Simulation summary

## tetragonal Mn2B (I4/mcm), (211) surface
r2SCAN results
r2SCAN energy change on adsorption of H2O without dissociation: -0.70 eV

## CuInTe2 (I-42d)
the study of doping limits (r2SCAN, against HSE06's band edges) results
upper limit of the Fermi level under n-type doping, measured down from the CBM: 0.22 eV
p-type doping limit above the VBM: -0.31 eV

## monoclinic GaHg12Cs12Sb11Se36 (#8)
HSEsol results
volume per atom: 31.6 Å3/atom

## La3CuN3 (P4/mmm)
r2SCAN results
volume per atom: 17.7 Å3/atom